Calculated properties

Crystal, Symmetry, System, Theory, Remark, Result
monoclinic Ag2BiO3, Pc, "Ag-site Pd (PdAg) (site 1 of 4), 1 of 8 replaced", DFT (PBEsol), -, average of the 2 shortest interatomic distances from the doping site 1.994 Å; change in cell volume per atom -0.143 %
wurtzite MgTe, -, "Te-site I (ITe), -0.5% (0001) epitaxial strain, dopant fraction 1/18", DFT (PBE), doubtful, M_tot per cell 0.218 μ_B; largest single-site spin moment (m_max) 0.005 μ_B
monoclinic MgVPO6, Cm, -, DFT-LDA, -, highest zone-center phonon frequency of the computed cell 1178 1/cm
hexagonal Ni2HgPb, P-6m2, -, PET-OMat-S (machine-learned potential), -, elastic tensor component C44 27.04 GPa; highest zone-center phonon frequency of the computed cell 212.3 1/cm
trigonal CdZnS2, P3m1, "(11-20) surface plane, slab thickness = 7.9 Å", DFT (PBEsol), -, γ_surf 0.4 J m-2
orthorhombic NiAuSn8, C222, "(010) surface plane, slab thickness = 11.4 Å", DFT (PBEsol), doubtful: it includes the strain energy of another functional's geometry, γ_surf 0.5 J m-2
monoclinic WMo2S6, Cm, "2D form, 1L", SevenNet-l3i5+D3(BJ) (machine-learned potential), -, cleaving energy 0.5 J m-2
ST12 Ge, -, "In at a substitutional site (InGe) (site 1 of 2), 1 of 24 replaced", DFT (PBE), -, a 6.114 Å; lattice constant c 6.956 Å; average of the 4 shortest interatomic distances from the doping site 2.694 Å; change in cell volume per atom 1.006 %
rhombohedral RuNiGe4, R-3m, "(11-20) surface plane, slab thickness = 4.1 Å", r2SCAN meta-GGA, -, vacuum work function 4.6 eV
MnFeCo, Fmm2, "(100) surface, 5.5 Å film", DFT (PBEsol), -, vacuum work function 4.0 eV
cubic MnCo3, Pm-3m, "(111) surface plane, slab thickness = 3.9 Å", DFT (PBEsol), doubtful, vacuum work function 5.3 eV
SiS2, P42/nmc, "sheet, 4 layers", rSCAN, doubtful, hole conductivity effective mass (directional harmonic mean) 0.625 m₀